5-layer stack of WS2 in AbA CaC BcB CaC AbA stacking, sites labeled bottom to top, uppercase for anions and lowercase for cations; optB86b-vdW (remark: not checked against measurements); absolute VBM position (referenced to the vacuum above) -5.395 eV; CBM vs. vacuum (top surface) -4.283 eV
a 3-layer stack of MoS2 in AbA CaC AbA stacking, sites lettered from the bottom, anions in capitals; rev-vdW-DF2 (remark: not checked against measurements); absolute VBM position (referenced to the vacuum above) -5.625 eV; CBM vs. vacuum (top surface) -4.551 eV
a 6-layer stack of WSe2 in AbA BcB AbA BcB AbA BcB stacking, sites lettered from the bottom, anions in capitals; DFT-LDA (remark: not checked against measurements); absolute VBM position (referenced to the vacuum above) -5.088 eV; CBM vs. vacuum (top surface) -4.130 eV
a 5-layer stack of BN in Ab Ca Ac Ca Ab stacking, sites lettered from the bottom, anions in capitals; DFT-LDA (remark: not checked against measurements); absolute VBM position (referenced to the vacuum above) -5.984 eV; CBM vs. vacuum (top surface) -1.859 eV